First-principles data

We ran r²SCAN+rVV10 on Li/Si co-doped zinc-blende GaN (4.17% Li and 8.33% Si, as fractions of cation sites) (cell and ions relaxed to zero stress, single Ga₄₂Si₄Li₂N₄₈ SQS cell) (remark: not checked against measurements) and found that its energy relative to the wurtzite phase is 41.5 meV per formula unit.

When AlEt3 adsorbed on bare bixbyite In2O3(111) (coverage 0.56 per nm², reacted: split into AlC4H10 (on O) and C2H5 (on O), 1 Al-C bond opened) is calculated with RPBE-D3//r²SCAN+rVV10 (remark: not checked against measurements; electrons probably enter the slab's conduction band, so it's sensitive to the cell and method; counts from the monomer, though the vapour can be largely dimers; other products may be lower), the reactive adsorption energy from the gas (negative if exothermic) is -3.13 eV.

When Ge-N scission by HCl at an oxidized Ge nitride surface (aqueous, cluster model GeF₃-NH₂) (associative mechanism, 3 additional explicit waters, preformed etchant complex at 1 mol/L) is calculated with ωB97M-V/SMD//B3LYP-D4 (remark: this method missed its lab check; no saddle was found, so a constrained structure stands in for it), the electronic energy of the first transition state relative to the separated reactants (Ge-Cl forms) is -24.5 kJ/mol.

We ran optB88-vdW//rev-vdW-DF2 on the reaction CH3CO* → CH3* + CO* on Rh(100) (remark: the same calculation in rev-vdW-DF2 missed its lab check) and found that its activation barrier from the adsorbed reactant is 1.09 eV.

When the reaction Hf-O + H2S → Hf-SH + H-O of one molecule with one Hf-O bond in amorphous HfSiO4 (at one 1.97 Å bond picked for a low product, with the attacked Hf bonded to 6 O, and the leaving O to 2 Hf at an angle of 107° to the bond) is calculated with PBE0-D3(BJ) on r²SCAN+rVV10 geometries (remark: not checked against measurements; a learned potential made the glass; other bonds change too; the search is unsure in glasses with a metal), the energy of the molecule beside the bond before it reacts (relative to the free gas and the empty glass) is -1.10 eV.

When a Pt–S defect pair (PtSi–SSi) in diamond cubic elemental silicon (Fd3̄m, No. 227) (lowest formation energy configuration for each q) is calculated with r²SCAN, the lowest principal value of the elastic dipole (positive if it expands the crystal) (charge +1, Fermi level at the valence band top) is -10.5 eV, the middle principal value of the elastic dipole (positive if it expands the crystal) (charge +1, Fermi level at the valence band top) is -2.9 eV and the highest principal value of the elastic dipole (positive if it expands the crystal) (charge +1, Fermi level at the valence band top) is 6.5 eV.

When a Be–vacancy defect pair (BeAl–VN) in wurtzite aluminium nitride (charge +1, spin 1/2, about Cs symmetry, nucleus: Be with 3 N at 1.70 Å, part of the defect, 3.61 Å from the atom with the most spin) is calculated with r²SCAN on HSE06 geometries, the isotropic ⁹Be hyperfine coupling a is 1.16 MHz, the axial ⁹Be hyperfine coupling b (A∥ = a + 2b) is -0.40 MHz, the quadrupole coupling eQVzz/h of ⁹Be is 2.04 MHz and the net spin on the atom (in its Voronoi cell) is 0.046 electrons.

We ran harmonic transition-state theory on r²SCAN+rVV10//rev-vdW-DF2 on dissociation of ZrF* into Zr* and F* on the Al-terminated ZrAl₃(110) surface of the D0₂₃ phase (remark: the same calculation in rev-vdW-DF2 missed its lab check on barriers) and found that its log10 of the forward rate constant in s⁻¹ (200 °C) is -3.5, its log10 of the forward rate constant in s⁻¹ (300 °C) is -0.7, its log10 of the forward rate constant in s⁻¹ (400 °C) is 1.2 and its log10 of the backward rate constant in s⁻¹ (300 °C, per site at unit coverages) is 5.8.

When an ordered substitutional alloy with Co occupying 1/16 of the Ru sites in Ru (elemental ruthenium) (P6₃/mmc, No. 194) (cell formula Ru₁₅Co, SG P6̄m2, charge 0, tensile axis [0001], other σ_ij = 0) is calculated with r²SCAN, the distance between the Ru-Ru neighbours that the load stretches most (at 9.3% tensile strain) is 2.855 Å, the distance between the Ru-Ru neighbours that the load stretches most (at 10% tensile strain) is 2.893 Å and the distance between the Ru-Ru neighbours that the load stretches most (at 12.5% tensile strain) is 3.027 Å.

We ran r²SCAN ΔSCF on r²SCAN+rVV10 geometries on a C atom (in C2H6OSSb; bonded to 2 H, O and C) of the adsorbed product of the step O-Sb(OEt)2* + H2S → O-Sb(OEt)(SH)* + EtOH (earlier: Sb(OEt)3 binds at O-H and loses OEt as EtOH) on (101)-oriented α-cristobalite SiO₂ with a single-silanol surface concentration of 4.9 × 10¹⁴ cm⁻² (at a coverage of 0.61/nm²) (remark: its lab check passed, but had no case like this; the product may have lower forms; less sure, as electrons probably drifted into a level that the hole pulls down) and found that its core-level C 1s binding energy (from the vacuum level of the adsorbate-free surface, calibrated to one measured line) is 292.01 eV.

When an N atom (in C4H12NSi; bonded to 2 C and Si) of the adsorbed product of the step Ge-H* + SiH2(NEt2)2 → Ge-SiH2(NEt2)* + HNEt2 on (2×1)-reconstructed Ge(100) surface with each dimer atom capped by one H (at a coverage of 0.78/nm²) is calculated with r²SCAN on r²SCAN+rVV10 geometries (remark: the product may have lower forms), the Bader charge of N (ground state) is -1.56 e, the Bader charge of N (with the core hole, counting its charge) is -1.34 e and the adsorbate's gain of Bader electrons with the core hole (which overstates the charge transfer) is 0.41.

We ran TASK on interstitial H near the interface of amorphous Al2O3 on SnO(001) (distance 5.3 Å into SnO from interface 2, bonding: 1 O at q = +1, 2 Sn at q = -1) (remark: one site in one model; the same calculation in HSE06 missed its lab check) and found that its effective correlation energy U (charge 0) is -0.80 eV.

When Ir (fcc) sigma-9 (114)[11̄0] symmetric tilt boundary containing Mo (solute on the Ir site 2.9 Å away from the interface plane, boundary area of 1.25 nm² per solute atom) is calculated with r²SCAN (remark: this method missed its lab check), the segregation energy from a substitutional site in bulk Ir (negative if bound) is 0.03 eV.

When V,N-codoped polar orthorhombic HfO₂ (Pca2₁) with V on 12.5% of cation sites and N on 6.25% of anion sites (cell and ions relaxed to zero stress, single Hf₂₈V₄O₆₀N₄ SQS cell) is calculated with HSE06, the mean static permittivity (at fixed strain) is 25.5, the static permittivity along the long axis a (at fixed strain) is 19.6, the static permittivity along b (at fixed strain) is 27.4 and the static permittivity along the polar axis c (at fixed strain) is 29.6.

When a substrate-free ultrathin film of anatase-type TiO₂ (parent space group I41/amd, (101) orientation, 6 cation layers) ((2×1) surface supercell, unpassivated, 2 Sm_Ti + 1 V_O per 39 Å², dopants in the top cation layer) is calculated with one-shot HSE06 on r²SCAN+rVV10 orbitals and geometries (remark: not checked against measurements; the k-mesh can miss a band edge; 4f levels left out), the ionisation energy (face near the dopants) is 6.85 eV and the ionisation energy (far face) is 8.39 eV.

When hydrolytic Si–O bond scission of SiH₃-OH by H₃O⁺ in aqueous acid (3 additional explicit water molecules, 1 M etchant, associative mechanism) is calculated with ωB97M-V/SMD//B3LYP-D4 (remark: this method missed its lab check; probably too high, as the hydronium must stay beside the bond), the gas-phase electronic part of the Gibbs energy barrier at 25 °C is -53.6 kJ/mol, the continuum solvation part of the Gibbs energy barrier at 25 °C is 42.1 kJ/mol, the zero-point part of the Gibbs energy barrier at 25 °C is 12.8 kJ/mol, the thermal enthalpy part of the Gibbs energy barrier at 25 °C is -0.8 kJ/mol and the entropic (-TΔS) part of the Gibbs energy barrier at 25 °C is 46.0 kJ/mol.